Simulation summary

When TiNbAl4 (F-43m) is calculated with OFR2, the formation energy is -0.34 eV/atom.